Formula, Symmetry, System, Functional, Result
ZrFe2BC, Cmcm, -, r2SCAN + SOC, "orbital moments (spins along b, Fe) 0.053 μB; orbital moments (spins along b, B) -0.004 μB; orbital moments (spins along a, Fe) 0.037 μB; orbital moments (spins along a, B) -0.002 μB"
LiTl2HgCl5, Cmc21, -, r2SCAN+rVV10, quadrupole coupling size (Hg) 126 MHz; highest NQR line (Hg) 68.1 MHz
Zr2NiIr, Pmn21, 193Ir Mössbauer spectroscopy, DFT (r2SCAN), quadrupole splitting (Ir) 3.62 mm/s; field gradient Vzz (Ir) 22.0 ×10²¹ V/m²; field gradient's asymmetry (Ir) 0.64
Co2Ni3Pt3, Pmmm, -, r2SCAN + SOC, magnetic anisotropy constant 0.63 MJ/m³; magnetic anisotropy energy 0.079 meV per magnetic atom; magnetic anisotropy field 1.7 T; magnetic hardness parameter 0.98; bound on the energy product 164 kJ/m³